Computed values

Compound, System, Theory, d(La-N) to the leaving ligand in the reactant [angstrom], Summed Wiberg-Mayer bond order to the departing ligand, Relaxed force constant of the bond that breaks [N/m], q_Bader(leaving ligand) in the reactant [e], "Bond snapping energy (electronic, unrelaxed fragments) [kJ mol⁻¹]"
gas-phase reaction La(NMe2)3 → La(NMe2)2 + NMe2, -, PBE0-D3(BJ), 2.275, 0.96, 180, -0.67, 336
gas-phase reaction LaCp2(hmds) → LaCp2 + hmds, hmds: bis(trimethylsilyl)amido, PBE0-D3(BJ), 2.336, 0.76, 138, -0.70, 486